Ag2RhF6 in P4_2/mnm, No. 136 by DFT (r2SCAN) => ρ_calc 5.38 g/cm3
Ba8Te4Se3S in R-3m, No. 166 by r²SCAN + SOC => band gap Eg including spin-orbit coupling (r2SCAN) 1.76 eV
Mn6Co5Ni in Immm by r²SCAN + SOC => local orbital moment on Ni for spin quantisation along the c axis 0.040 μB, m_orb(Ni) for M ∥ a 0.040 μB
Ti4AgIn in Cmmm, No. 65 by DFT (r2SCAN) => 450 nm reflectance 53 %, 550 nm reflectance 59 %, 633 nm reflectance 58 %, 650 nm reflectance 58 %
Rb8I3BrCl4 in R-3m by r²SCAN shifted to the HSE06 gap + SOC => refractive index n (λ → ∞) 1.63, ε_inf 2.64, real refractive index (589 nm) 1.65, long-wavelength birefringence 0.006, birefringence at 589 nm 0.006, νd 34
Ba4MgSb3O12 in Im-3m, No. 229 by DFT (r2SCAN) => L* 33, a* -2, CIELAB b* -8, CIELAB chroma C* 8
Li3Mg2SbS6 in C2/m, No. 12 by r²SCAN shifted to the HSE06 gap => refractive index n (λ → ∞) 2.42, ε_inf 5.84, real refractive index (589 nm) 2.68, long-wavelength birefringence 0.057, birefringence at 589 nm 0.117, E_onset (direct absorption, α = 1/μm) 2.27 eV
RbNi(SeO4)2 in R-3, No. 148 by r²SCAN+U => formation enthalpy -1.03 eV per atom
Sr3In2Ga4 in C2/m, No. 12 by DFT (r2SCAN) => width of the energy range where the principal components of Re ε differ in sign 0.00 eV, mean imaginary dielectric constant ε₂ due to interband transitions at wavelengths of 800 to 2500 nm 16
Y4ZnGe3 in Pmm2, No. 25 by DFT (r2SCAN) => nearest-neighbour bond length d(Zn–Ge) 2.58 angstrom, minimum Ge–Ge interatomic distance 2.70 angstrom, nearest-neighbour bond length d(Y–Ge) 2.96 angstrom
RbSrGe2 in Cmcm by hybrid DFT (HSE06) => calculated Eg 0.00 eV
Ti2Rh5Pt in Pbam, No. 55 by DFT (r2SCAN) => titanium 3d occupation number per atom 2.7, mean energy of the filled titanium 3d states measured from the Fermi level -2.45 eV, rhodium 4d occupation number per atom 8.2, mean energy of the filled rhodium 4d states measured from the Fermi level -2.85 eV, platinum 5d occupation number per atom 8.8, mean energy of the filled platinum 5d states measured from the Fermi level -3.97 eV